Calculations on Ag3Zn4F12 (Im-3) with r²SCAN yield a single-axis rms displacement u_rms (Ag, 0 K) of 0.046 Å, a single-axis rms displacement u_rms (Zn, 0 K) of 0.042 Å and a single-axis rms displacement u_rms (F, 0 K) of 0.069 Å.

With r²SCAN, we obtain for BaMoO4 (barium molybdate(VI)) (I4_1/amd) a single-axis rms displacement u_rms (Ba, 0 K) of 0.039 Å, a single-axis rms displacement u_rms (Mo, 0 K) of 0.039 Å and a single-axis rms displacement u_rms (O, 0 K) of 0.071 Å.

With r²SCAN, we obtain for ordered Mg0.5Cd0.25Zn0.25O (I-42m) a single-axis rms displacement u_rms (Mg, 0 K) of 0.051 Å, a single-axis rms displacement u_rms (Cd, 0 K) of 0.040 Å, a single-axis rms displacement u_rms (Zn, 0 K) of 0.043 Å and a single-axis rms displacement u_rms (O, 0 K) of 0.055 Å.

With r²SCAN+rVV10, we obtain for Ba3Sb2P (P-62m) a single-axis rms displacement u_rms (Ba, 0 K) of 0.041 Å, a single-axis rms displacement u_rms (Sb, 0 K) of 0.043 Å and a single-axis rms displacement u_rms (P, 0 K) of 0.058 Å.

With r²SCAN, we obtain for RuBe2 (P6_3/mmc) a single-axis rms displacement u_rms (Ru, 0 K) of 0.032 Å and a single-axis rms displacement u_rms (Be, 0 K) of 0.063 Å.

With r²SCAN, we obtain for NaGeSbO5 (C2/c) a single-axis rms displacement u_rms (Na, 0 K) of 0.073 Å, a single-axis rms displacement u_rms (Ge, 0 K) of 0.034 Å, a single-axis rms displacement u_rms (Sb, 0 K) of 0.029 Å and a single-axis rms displacement u_rms (O, 0 K) of 0.057 Å.

With r²SCAN, we obtain for Y3Co2Ge3 (Cmcm) a single-axis rms displacement u_rms (Y, 0 K) of 0.038 Å, a single-axis rms displacement u_rms (Co, 0 K) of 0.044 Å and a single-axis rms displacement u_rms (Ge, 0 K) of 0.040 Å.

With r²SCAN, we obtain for AgCuS (copper silver sulfide) (Cmcm) a single-axis rms displacement u_rms (Ag, 0 K) of 0.058 Å, a single-axis rms displacement u_rms (Cu, 0 K) of 0.054 Å and a single-axis rms displacement u_rms (S, 0 K) of 0.054 Å.

Calculations on Nb2Co2GaSb (I-42d) with r²SCAN yield a single-axis rms displacement u_rms (Nb, 0 K) of 0.032 Å, a single-axis rms displacement u_rms (Co, 0 K) of 0.036 Å, a single-axis rms displacement u_rms (Ga, 0 K) of 0.038 Å and a single-axis rms displacement u_rms (Sb, 0 K) of 0.031 Å.

Calculations on chalcopyrite lithium gallium ditelluride with r²SCAN+rVV10 yield a single-axis rms displacement u_rms (Li, 0 K) of 0.095 Å, a single-axis rms displacement u_rms (Ga, 0 K) of 0.047 Å and a single-axis rms displacement u_rms (Te, 0 K) of 0.044 Å.

With r²SCAN, we obtain for Ga-1212 Sr2EuCu2GaO7 a single-axis rms displacement u_rms (Sr, 0 K) of 0.041 Å, a single-axis rms displacement u_rms (Eu, 0 K) of 0.031 Å, a single-axis rms displacement u_rms (Cu, 0 K) of 0.039 Å, a single-axis rms displacement u_rms (Ga, 0 K) of 0.038 Å and a single-axis rms displacement u_rms (O, 0 K) of 0.059 Å.

With r²SCAN, we obtain for Na4B2O5 (C2/c) a single-axis rms displacement u_rms (Na, 0 K) of 0.065 Å, a single-axis rms displacement u_rms (B, 0 K) of 0.055 Å and a single-axis rms displacement u_rms (O, 0 K) of 0.063 Å.